Relaxed structures from a DFT study of randomly placed interstitial B atoms in RuAl (Pm-3m); 2.8 per 100 lattice sites

They can include metastable forms, forms that only their symmetry keeps from distorting, and reference structures, such as a clean host or a free molecule. Many lattices were held, and may come from another functional. Learned potentials proposed many of the starting structures, and made any amorphous part.

A periodic cell (106 Al, 6 B and 106 Ru atoms), relaxed in PBEsol with the lattice free:
218
Lattice="-0.0016 -11.9446 5.9969 3.0065 -5.9743 -11.9984 15.0546 2.9907 3.0034" pbc="T T T"
Al 4.54 -7.441 -10.462
Al 10.586 -4.494 -10.022
Ru 6.024 -8.933 -8.973
Ru 9.055 -6.071 -8.971
Ru 3.055 -8.895 -8.933
Ru 2.922 -6.044 -8.948
Ru 6.096 -5.975 -8.899
Ru 12.104 -6.031 -8.921
Al 4.522 -13.447 -7.532
Al 4.523 -10.452 -7.483
Al 7.511 -10.463 -7.492
Al 10.574 -7.504 -7.465
Al 13.591 -7.466 -7.46
B 6.022 -4.494 -7.497
Al 8.005 -4.487 -7.453
Al 13.564 -4.458 -7.474
Al 16.532 -4.401 -7.513
Al 4.515 -7.459 -7.431
Al 7.566 -7.506 -7.438
Al 4.03 -4.484 -7.381
Al 10.637 -4.485 -7.4
Ru 3.086 -17.854 -5.983
B 4.539 -16.414 -5.972
Ru 3.072 -14.975 -5.987
Ru 6.005 -14.976 -5.994
Ru 3.015 -11.966 -6.009
Ru 6.019 -11.98 -6.01
Ru 9.033 -11.964 -6.025
Ru 12.026 -11.972 -6.004
Ru 3.008 -8.975 -5.957
Ru 6.029 -8.956 -5.984
Ru 9.056 -8.98 -5.989
Ru 12.082 -8.978 -5.993
Ru 15.111 -8.97 -6.035
Ru 12.083 -5.985 -5.961
Ru 6.026 -5.932 -6.016
Ru 6.024 -3.053 -6.041
Ru 12.078 -2.965 -5.967
Ru 15.037 -2.982 -5.973
Ru 2.924 -2.927 -5.952
Ru 2.934 -6.039 -5.909
Ru 9.119 -6.02 -5.929
Ru 15.015 -5.917 -5.933
Ru 9.114 -2.953 -5.936
Al 7.574 -16.426 -4.458
Al 13.512 -13.45 -4.465
Al 4.52 -13.446 -4.49
Al 7.566 -13.448 -4.533
Al 10.531 -13.408 -4.485
Al 4.551 -10.475 -4.505
Al 7.547 -10.473 -4.529
Al 10.55 -10.464 -4.512
Al 13.548 -10.474 -4.501
Al 16.562 -10.478 -4.502
Al 4.521 -7.469 -4.487
Al 7.566 -7.45 -4.513
Al 10.585 -7.497 -4.479
Al 13.554 -7.478 -4.483
Al 16.564 -7.443 -4.481
Al 1.492 -4.499 -4.456
Al 4.474 -4.489 -4.486
Al 7.566 -4.484 -4.491
Al 10.581 -4.471 -4.462
Al 10.586 -1.488 -4.486
Al 13.545 -1.483 -4.474
Al 16.484 -1.517 -4.485
Al 13.527 -4.45 -4.446
Al 16.516 -4.5 -4.427
Al 4.473 -16.426 -3.993
Ru 6.094 -12.019 -3.05
Ru 6.095 -8.914 -3.063
Ru 9.06 -14.855 -2.985
Ru 15.063 -14.908 -3.011
Ru 2.918 -14.84 -2.972
Ru 15.073 -11.953 -3.01
Ru 3.008 -11.903 -2.976
Ru 9.054 -11.942 -3.01
Ru 12.039 -11.942 -2.997
Ru 3.01 -9.003 -2.976
Ru 9.049 -8.957 -3.017
Ru 12.046 -8.975 -3.008
Ru 15.053 -8.966 -3.027
Ru 3.001 -6 -2.983
Ru 6.029 -5.958 -3.023
Ru 9.059 -5.964 -2.996
Ru 12.043 -5.974 -2.985
Ru 15.026 -5.982 -2.975
Ru 3.011 -2.989 -2.998
Ru 6.011 -3.005 -3.022
Ru 9.041 -2.984 -2.994
Ru 15.032 -2.982 -2.957
Ru 12.04 -2.949 -2.965
Ru 6.097 -14.943 -2.917
Ru 12.089 -14.877 -2.923
Al 4.52 -13.438 -1.502
Al 7.586 -13.427 -1.466
Al 10.569 -13.412 -1.475
Al 13.578 -13.406 -1.473
Al 16.543 -13.426 -1.479
Al 4.999 -10.459 -1.54
Al 7.605 -10.458 -1.525
Al 10.544 -10.453 -1.509
Al 13.527 -10.481 -1.537
B 3.023 -10.444 -1.521
Al 16.536 -10.436 -1.534
Al 1.465 -7.47 -1.51
Al 4.544 -7.451 -1.524
Al 10.544 -7.469 -1.508
Al 13.512 -7.484 -1.515
Al 16.526 -7.478 -1.509
Al 7.547 -7.433 -1.526
Al 1.536 -4.487 -1.472
Al 4.502 -4.469 -1.502
Al 7.529 -4.458 -1.513
Al 10.543 -4.453 -1.486
Al 16.51 -4.498 -1.455
Al 13.5 -4.441 -1.495
Al 4.512 -1.499 -1.513
Al 7.498 -1.505 -1.525
Al 10.501 -1.485 -1.481
Al 13.557 -1.48 -1.461
Al 1.571 -1.441 -1.529
Ru 3.018 -11.897 -0.077
Ru 3.012 -8.986 -0.083
Ru 14.971 -9.012 -0.065
Ru 14.956 -5.93 -0.051
Ru 6.069 -12.014 0.004
Ru 9.057 -11.951 -0.002
Ru 12.049 -11.933 0.022
Ru 15.04 -11.929 0.009
Ru 12.025 -8.979 -0.005
Ru 6.074 -8.894 -0.009
Ru 9.034 -8.947 -0.036
Ru 2.982 -5.973 -0.018
Ru 12.019 -5.965 -0.013
Ru 6.022 -5.932 -0.032
Ru 9.033 -5.942 -0.028
Ru 6.015 -2.969 -0.007
Ru 9.023 -2.964 0.004
Ru 15.027 -2.978 0.047
Ru 3.017 -2.943 0.008
Ru 12.031 -2.945 0.032
Ru 6.042 0.038 -0.013
Ru 3.012 0.061 0.027
Ru 12.006 0.052 -0.02
Ru 8.928 0.007 0.068
Ru 15.112 -0.037 0.082
Al 4.511 -13.497 1.44
Al 7.516 -10.453 1.391
Al 1.488 -10.447 1.411
Al 4.545 -10.442 1.415
Al 10.509 -7.465 1.43
Al 16.104 -7.47 1.414
Al 4.508 -7.386 1.418
Al 7.524 -13.498 1.479
Al 1.521 -13.418 1.515
Al 10.512 -10.452 1.477
Al 13.53 -10.463 1.512
Al 16.501 -10.41 1.507
Al 1.482 -7.463 1.466
Al 13.463 -7.486 1.482
Al 7.516 -7.386 1.45
Al 4.498 -4.459 1.487
Al 7.528 -4.458 1.494
Al 10.528 -4.466 1.492
Al 13.499 -4.484 1.506
Al 1.513 -4.428 1.499
Al 4.535 -1.512 1.509
Al 7.529 -1.54 1.538
Al 10.533 -1.501 1.52
Al 13.538 -1.454 1.526
Al 10.494 1.522 1.53
Al 13.562 1.525 1.497
Ru 3.081 -11.971 2.892
Ru 5.954 -12.014 2.898
Ru 8.992 -12.019 2.907
Ru 3.062 -8.898 2.878
Ru 5.948 -8.876 2.888
Ru 8.978 -8.886 2.885
Ru 11.951 -6.054 2.95
Ru 15.083 -11.989 2.979
Ru 11.978 -9.017 3.043
Ru 15.019 -8.967 2.987
Ru 2.98 -5.959 2.974
Ru 9.019 -5.968 2.983
Ru 15.017 -5.968 2.978
Ru 6.008 -5.948 2.983
Ru 6.025 -3.008 3.018
Ru 9.066 -2.997 3.024
Ru 14.997 -2.96 3.049
Ru 12.008 0.066 2.954
Ru 15.12 0.103 2.962
Ru 12.023 -11.899 3.065
Ru 12.089 -2.984 3.06
Al 1.6 -10.435 4.045
Al 7.396 -10.446 3.994
Al 4.512 -10.443 4.421
Al 13.955 -10.524 4.527
Al 10.009 -10.448 4.452
B 11.983 -10.445 4.519
Al 7.496 -7.454 4.458
Al 10.466 -7.487 4.494
Al 13.526 -7.541 4.495
Al 4.498 -7.448 4.47
Al 13.432 -4.933 4.491
Al 7.54 -4.487 4.502
Al 10.532 -4.519 4.508
B 13.563 -2.966 4.51
Al 13.571 -0.995 4.501
B 7.487 -10.459 5.989
Ru 6.037 -9.002 5.963
Ru 11.993 -9.003 5.968
Ru 15.061 -8.951 6.004
Ru 11.979 -6.065 6.049
Ru 15.048 -5.968 5.984
Ru 15.012 -2.963 5.955
Ru 8.914 -8.972 6.057
Al 13.564 -7.472 7.497

A periodic cell (106 Al, 6 B and 106 Ru atoms), relaxed in PBEsol with the lattice free:
218
Lattice="-2.9981 5.9781 -12.034 2.9959 -11.9557 -6.0163 -14.9961 -2.9928 -0.0006" pbc="T T T"
Al -13.504 -7.434 -16.563
Al -10.558 -7.448 -16.582
Al -4.492 -7.447 -16.556
Al -7.466 -7.477 -16.548
Al -7.519 -4.476 -16.525
Al -4.49 -4.427 -16.538
Al -1.462 -4.436 -16.539
Ru -12.016 -8.951 -15.066
Ru -9.065 -8.918 -15.121
Ru -9.013 -5.992 -15.067
Ru -3.03 -5.924 -15.097
Ru 0.053 -5.919 -15.097
Ru -14.992 -5.963 -15.037
Ru -12.013 -5.963 -15.047
Ru -5.999 -5.995 -15.042
Ru -15.003 -2.978 -15.034
Ru -12.007 -2.991 -15.028
Ru -9.02 -3.023 -15.048
Ru -6 -3.007 -15.049
Ru -2.985 -2.981 -15.045
Al -1.481 -7.436 -13.991
Al -4.493 1.444 -14.032
Al -10.584 -10.452 -13.551
Al -13.484 -10.433 -13.553
Al -13.502 -7.456 -13.552
Al -10.527 -7.463 -13.555
Al -7.518 -7.487 -13.556
Al -4.483 -7.46 -13.553
Al -1.501 -4.479 -13.564
Al -16.532 -1.523 -13.551
Al -4.481 -1.532 -13.561
Al -7.507 0.987 -13.57
Al -13.514 -4.482 -13.535
Al -10.5 -4.5 -13.543
Al -7.495 -4.513 -13.541
Al -4.498 -4.491 -13.542
Al -7.507 -1.61 -13.542
Al -13.51 -1.503 -13.515
Al -10.489 -1.54 -13.503
Al -1.501 -1.505 -13.538
Ru -5.974 -9.03 -12.094
Ru -12.019 -5.978 -12.054
Ru -8.997 -5.996 -12.052
B -4.51 1.465 -12.053
Ru -5.985 2.925 -12.093
Ru -11.97 3.034 -12.063
Ru -12.034 -8.946 -12.044
Ru -9.062 -8.924 -12.012
Ru -2.915 -8.875 -11.968
Ru -0.02 -8.886 -12.026
B -1.466 -7.429 -12.014
Ru -15.014 -5.998 -12.045
Ru -5.977 -6.011 -12.044
Ru -2.951 -6.011 -12.023
Ru -0.037 -5.989 -12.037
Ru -15.033 -3.005 -12.046
Ru -12.014 -3.005 -12.047
Ru -8.992 -3.02 -12.034
Ru -5.978 -3.007 -12.039
Ru -2.993 -3.012 -12.035
Ru -9.011 -0.071 -11.961
Ru -15.049 -0.013 -12.04
Ru -11.999 -0.001 -12.024
Ru -5.91 -0.027 -11.998
Ru -3.043 0.013 -12.042
Ru -8.871 2.918 -12.027
Ru -3.076 2.915 -12.042
Ru -15.067 2.957 -12
Ru -2.996 5.973 -12.034
Al -10.548 -10.431 -10.555
Al -13.524 -7.472 -10.554
Al -7.474 -7.5 -10.562
Al -13.528 -4.489 -10.565
Al -10.501 -4.492 -10.607
Al -7.476 -4.498 -10.556
Al -13.556 -1.505 -10.587
Al -13.53 1.488 -10.552
Al -4.47 4.497 -10.59
Al -7.532 -10.46 -10.548
Al -4.511 -10.452 -10.538
Al -13.499 -10.431 -10.51
Al -10.529 -7.458 -10.545
Al -4.508 -7.467 -10.494
Al -4.507 -4.493 -10.526
Al -1.505 -4.48 -10.499
Al -4.455 -1.557 -10.504
Al -10.52 -1.521 -10.535
Al -7.469 -1.532 -10.538
Al -1.497 -1.522 -10.534
Al -7.466 1.41 -10.493
Al -16.51 1.472 -10.536
Al -10.514 1.474 -10.515
Al -1.495 1.46 -10.53
Al -4.447 1.43 -10.075
Al -1.5 -7.446 -10.036
Ru -9.074 -11.903 -9.072
Ru -12.049 -6.006 -9.093
Ru -8.953 -6.018 -9.095
Ru -12.06 -2.954 -9.091
Ru -8.956 -2.94 -9.067
Ru -12.073 -0.052 -9.085
Ru -6.017 3.023 -9.099
Ru -6.009 -11.993 -8.982
Ru -12.012 -11.923 -9.028
Ru -9.016 -8.958 -9.047
Ru -6.015 -8.995 -9.041
Ru -3.051 -8.991 -8.968
Ru 0.071 -8.971 -8.966
Ru -12.011 -8.94 -9.03
Ru -14.994 -5.98 -9.023
Ru -6.01 -5.984 -9.023
Ru 0.045 -5.912 -8.958
Ru -15.002 -3.007 -9.029
Ru -5.996 -3.009 -9.012
Ru -2.992 -3.009 -8.999
Ru -5.979 -0.115 -9.001
Ru -2.925 -0.078 -8.956
Ru -15.006 -0.008 -9.037
Ru -8.999 0.015 -8.957
Ru -8.985 2.921 -8.99
Ru -2.907 2.984 -9.024
Ru -3.056 -5.926 -8.946
Al -10.501 -4.484 -7.995
Al -10.498 -7.453 -7.557
Al -10.59 -13.419 -7.509
Al -7.545 -10.452 -7.533
Al -4.519 -10.466 -7.498
Al -13.47 -10.431 -7.499
Al -10.526 -10.42 -7.532
Al -1.472 -10.37 -7.497
Al 1.544 -10.448 -7.497
Al -7.508 -7.484 -7.533
Al -4.545 -7.483 -7.505
Al -13.471 -7.438 -7.5
Al -13.492 -4.482 -7.545
Al -7.509 -4.477 -7.533
Al -4.54 -4.469 -7.475
Al -1.495 -4.465 -7.486
Al -13.525 -1.499 -7.524
Al -10.53 -1.502 -7.54
Al -7.483 -1.521 -7.472
Al -4.483 -1.529 -7.475
Al -1.471 -1.528 -7.477
Al -10.982 1.492 -7.547
B -9.004 1.464 -7.517
Al -7.024 1.497 -7.495
Al -4.402 1.487 -7.456
Al -1.471 1.493 -7.503
Al -1.494 -7.461 -7.44
Ru -6.01 -11.99 -6.053
Ru -11.993 -11.921 -6.014
Ru -9.07 -11.877 -5.978
Ru 0.064 -11.887 -5.965
Ru -6.034 -9.001 -6.029
Ru -3.021 -8.964 -6.013
Ru -11.982 -8.919 -6.016
Ru -9.025 -8.943 -6.026
Ru 0.035 -8.948 -6.011
Ru -6.046 -5.993 -6.02
Ru -3.021 -5.995 -6.022
Ru 0.028 -5.966 -6.018
Ru -11.939 -5.921 -6.02
Ru -9.051 -5.922 -6.025
B -10.493 -4.46 -6.013
Ru -14.972 -2.993 -6.028
Ru -11.956 -3.026 -6.019
Ru -9.041 -3.011 -5.973
Ru -6.017 -2.998 -5.97
Ru -3.002 -2.996 -5.991
Ru 0.036 -2.982 -6.019
Ru -12.056 -0.057 -5.982
Ru -15.02 0.019 -6.023
Ru -9.011 0.015 -6.037
Ru -2.966 0.014 -5.998
Ru -2.974 -11.874 -5.939
Ru -5.936 -0.019 -5.95
Al -4.55 -7.528 -4.555
Al -1.476 -7.508 -4.555
Al -1.489 -4.494 -4.599
Al -7.524 -10.452 -4.512
Al -10.527 -10.416 -4.489
Al -13.479 -7.463 -4.521
Al -10.495 -7.455 -4.479
Al -7.536 -7.509 -4.536
Al 1.538 -7.47 -4.534
Al -13.492 -4.482 -4.528
Al -7.502 -4.508 -4.495
Al -4.501 -4.54 -4.537
Al -13.545 -1.495 -4.514
Al -10.526 -1.493 -4.473
Al -7.467 -1.482 -4.494
Al -4.473 -1.477 -4.51
Al -1.481 -1.485 -4.54
Al -4.444 1.547 -4.498
Al -1.458 1.533 -4.542
Al -10.485 -4.475 -4.03
Ru -6.05 -6.073 -3.058
Ru -3.004 -6.104 -3.112
Ru 0.049 -6.04 -3.082
Ru 0.02 -2.952 -3.065
Ru -5.967 0.099 -3.063
Ru -2.915 0.082 -3.064
Ru -12.044 -6.013 -2.952
Ru -5.913 -3.073 -2.985
Ru -15.004 -2.989 -3.022
Ru -12.102 -2.98 -2.989
Ru -3.061 -2.944 -3.002
Ru -8.956 -6.017 -2.938
Ru -8.91 -2.918 -2.912
Al -13.538 -4.499 -1.496
Al -7.461 -4.536 -1.467
B -4.472 -3.008 -1.507
Al -10.964 -1.457 -1.483
B -8.981 -1.47 -1.471
Al -6.998 -1.47 -1.489
Al -1.486 -1.464 -1.525
Al -4.392 -1.013 -1.513
Al -10.526 -4.485 -1.417

A periodic cell (106 Al, 6 B and 106 Ru atoms), relaxed in PBEsol with the lattice free:
218
Lattice="0.0083 -5.9722 12.0244 -9.005 8.9701 6.0119 -12.0087 -8.9645 -3.0173" pbc="T T T"
Al -13.489 -7.476 -1.527
Al -10.503 -7.434 -1.515
Ru -11.975 -8.978 -0.048
Ru -15.017 -6.008 -0.044
Ru -11.993 -5.964 -0.032
Ru -9.027 -5.909 0.032
Ru -8.901 -3.04 0.033
Ru -5.957 -2.986 0.011
Al -13.487 -7.494 1.447
Al -10.481 -7.49 1.45
Al -13.539 -4.535 1.407
Al -16.525 -4.532 1.464
Al -10.48 -4.459 1.507
Al -7.436 -4.489 1.535
Al -13.961 -1.481 1.468
B -11.984 -1.464 1.477
Al -7.391 -1.491 1.527
Al -4.509 -1.482 1.529
Al -1.512 -1.494 1.533
Al -4.521 1.509 1.505
Al -4.482 -4.477 1.573
Al -9.994 -1.468 1.61
Ru -15.045 -6.051 2.923
Ru -11.948 -6.014 2.907
Ru -15.059 -3.053 2.949
Ru -11.949 -2.911 2.924
Ru -12.006 -11.952 3.009
Ru -12.004 -8.969 2.965
Ru -8.983 -8.964 2.952
Ru -8.979 -5.969 2.976
Ru -5.975 -5.989 3.01
Ru -18.038 -3.108 3.007
Ru -5.975 -2.978 3.043
Ru -12.023 -0.032 2.957
Ru -5.991 0.011 3.031
Ru -3.002 0.001 3.005
Ru -8.963 2.973 2.953
Ru -5.996 2.99 2.995
Ru -8.916 -3.03 3.073
Ru -3.036 -2.942 3.082
Ru -15.085 0.05 3.081
Ru -17.948 0.058 3.083
Ru -8.916 0.079 3.08
Al -13.484 -4.53 4.022
Al -10.559 4.478 4.024
Al -13.509 -7.474 4.434
Al -10.484 -7.483 4.4
Al -13.522 -10.471 4.475
Al -10.512 -10.457 4.474
Al -7.497 -7.464 4.47
Al -16.505 -4.602 4.511
Al -10.492 -4.479 4.462
Al -7.45 -4.483 4.515
Al -4.51 -4.48 4.539
Al -16.531 -1.97 4.535
Al -19.481 -1.534 4.509
Al -13.521 -1.515 4.486
Al -10.472 -1.471 4.515
Al -7.487 -1.479 4.549
Al -4.518 -1.466 4.545
Al -1.486 -1.48 4.516
Al -13.513 1.524 4.51
Al -10.514 1.512 4.495
Al -7.478 1.531 4.546
Al -4.524 1.475 4.494
Al -16.508 1.988 4.496
Al -13.508 4.507 4.467
Al -7.506 4.454 4.471
B -16.499 0.01 4.555
Ru -12.059 -8.976 5.928
Ru -8.974 -8.99 5.93
Ru -12.061 -5.917 5.918
Ru -8.987 -5.927 5.942
Ru -12.018 -11.966 5.994
Ru -14.997 -8.945 5.991
Ru -14.947 -5.959 6.007
Ru -6.019 -5.968 6.001
B -13.502 -4.486 6
Ru -12.043 -3.032 5.982
Ru -9.021 -2.986 6.01
Ru -6.005 -2.969 6.028
Ru -3.007 -2.978 6.02
Ru -17.957 -0.006 5.965
Ru -15.035 -0.025 5.974
Ru -12.023 0.001 5.984
Ru -9.008 0.037 6.019
Ru -6.005 0.009 6.035
Ru -3 -0.002 6.002
Ru -14.928 3.05 6.045
Ru -11.966 3.04 6
Ru -6.025 2.975 6.019
Ru -9.067 3.065 6.028
B -10.517 4.504 6.009
Ru -9.05 5.977 5.964
Ru -18.036 -3.072 6.072
Ru -14.934 -3.067 6.071
Ru -11.999 5.918 6.061
Al -10.506 -7.47 7.046
Al -10.541 -10.419 7.448
Al -13.501 -10.455 7.493
Al -16.498 -7.478 7.514
Al -13.491 -7.47 7.511
Al -7.525 -7.451 7.47
Al -4.555 -7.439 7.469
Al -10.51 -4.482 7.51
Al -7.518 -4.466 7.503
Al -1.502 -4.478 7.514
Al -4.539 -4.45 7.491
Al -19.495 -1.484 7.52
Al -16.512 -1.514 7.513
Al -13.475 -1.494 7.536
Al -10.507 -1.48 7.505
Al -7.523 -1.482 7.515
Al -4.496 -1.48 7.521
Al -16.485 1.527 7.487
Al -13.491 1.487 7.508
Al -10.518 1.494 7.529
Al -7.507 1.498 7.527
Al -4.503 1.485 7.516
Al -16.495 -4.513 7.553
Al -7.522 4.448 7.566
Al -13.481 -4.491 7.979
Al -10.512 4.471 7.993
Ru -11.999 -11.941 8.993
Ru -9.057 -11.854 8.966
Ru -14.985 -8.966 8.995
Ru -11.965 -8.915 9.024
Ru -9.042 -8.912 9.006
Ru -6.028 -8.938 8.976
B -10.481 -7.491 9.03
Ru -18.004 -5.979 9.023
Ru -9.045 -6.01 9.021
Ru -6.04 -5.953 8.992
Ru -3.076 -5.912 8.953
Ru -18.019 -2.989 9.007
Ru -9.008 -2.992 9.014
Ru -6.009 -2.964 9.007
Ru -3.002 -2.986 9.013
Ru -15.005 0.004 8.982
Ru -11.997 0.003 9.023
Ru -9.004 0.008 9.022
Ru -5.996 0.003 9.019
Ru -5.989 2.962 9.049
Ru -15.024 -6.023 9.068
Ru -11.93 -6.046 9.119
Ru -11.945 -2.961 9.079
Ru -15.032 -2.94 9.051
Ru -12.046 2.94 9.092
Ru -8.969 2.934 9.087
Ru -8.961 6.011 9.069
Al -13.505 -10.475 10.492
Al -10.508 -10.427 10.534
Al -7.458 -10.378 10.5
Al -16.528 -7.49 10.507
Al -7.474 -7.458 10.529
Al -4.591 -7.447 10.494
Al -19.517 -4.474 10.515
Al -4.519 -4.464 10.507
Al -1.513 -4.487 10.524
Al -16.523 -4.436 10.486
Al -7.476 -4.45 10.493
Al -16.516 -1.479 10.49
Al -13.503 -1.475 10.522
Al -10.477 -1.468 10.546
Al -7.509 -1.481 10.513
Al -4.486 -1.484 10.508
Al -13.533 1.472 10.534
Al -10.499 1.486 10.548
Al -13.545 -7.481 10.552
Al -13.534 -4.453 10.589
Al -10.47 -4.466 10.561
Al -7.483 1.475 10.553
Al -7.52 4.449 10.572
Al -10.496 4.481 10.605
Al -10.436 -7.45 11.011
Ru -15.058 -9.018 11.958
Ru -5.982 -5.955 12.02
Ru -17.969 -5.909 11.995
Ru -15.086 -5.92 11.996
Ru -18.029 -2.961 12.007
Ru -15.037 -2.955 12.01
Ru -12.002 -3.001 12.021
Ru -8.973 -2.98 12.021
Ru -5.991 -2.972 11.996
Ru -2.988 -2.997 12.003
Ru -15.032 0.019 11.997
Ru -12.011 0.022 12.01
Ru -8.989 0.02 12.047
Ru -5.99 -0.007 12.013
Ru -12.021 2.996 12.029
Ru -12.056 -8.942 12.086
Ru -12.053 -5.964 12.097
Ru -8.885 -5.89 12.052
Ru -3.047 -5.941 12.066
Ru -9.003 2.977 12.067
Al -13.528 -1.477 13.448
Al -10.507 -1.493 13.441
Al -19.064 -7.46 13.518
Al -16.523 -7.483 13.507
Al -19.505 -4.458 13.515
Al -13.575 -4.465 13.507
Al -10.469 -4.474 13.53
Al -7.428 -4.452 13.533
Al -16.524 -4.407 13.535
Al -16.52 -1.459 13.494
Al -7.482 -1.492 13.5
Al -4.49 -1.528 13.475
Al -10.533 1.514 13.519
Al -7.457 1.516 13.526
Ru -12.108 0.018 14.917
Ru -12.056 -3.038 14.954
Ru -14.97 -2.907 14.974
Ru -5.966 -0.05 14.982
Ru -8.961 0.085 15.033
Ru -9.018 2.956 15.078
Al -10.998 1.521 16.485
B -9.024 1.487 16.529
Ru -8.967 2.919 17.987
